Computed values

At the r2SCAN meta-GGA level, monoclinic LuScGe2O7 (C2) shows a m_e* of 0.46 m_0.

According to LAK, monoclinic BaPbTiSnO6 (Pm) has a m_e* of 0.60 m_0.

According to DFT (PBEsol), orthorhombic NaLaHf2O6 (Imm2) has a m_e* of 1.03 m_0.

At the DFT (PBEsol) level, Ga4AlP4N (Cm) shows a m_e* of 0.12 m_0.

At the DFT (PBEsol) level, orthorhombic LaY2NbO7 (Cmcm) (remark: doubtful) shows a m_e* of 1.60 m_0.

At the PBE+D3(BJ) level, a freestanding sheet of rhombohedral Ga2SeS (R3m) (2 layers) shows a m_e* of 0.18 m_0.

According to DFT (PBEsol), a freestanding sheet of ZrSn2Se5S has a m_e* of 0.48 m_0.

At the DFT (PBE) level, tetragonal Na2Li2BaSr3H12 (P-4m2) shows a m_e* of 0.40 m_0.

At the DFT (PBE) level, BaSrHf2O6 (Cmmm) shows a m_e* of 0.50 m_0.

At the PBE+D3(BJ) level, a freestanding sheet of rhombohedral InTe (R3m) (1 layer) (remark: doubtful) shows a m_e* of 0.15 m_0.

According to r²SCAN+D3(BJ), a freestanding sheet of rhombohedral Bi2Se3 (2 layers) has a m_e* of 0.12 m_0.

According to GLLB-SC, monoclinic Sn3Ge6Se4S2Te3 (Cm) (remark: doubtful) has a m_e* of 0.26 m_0.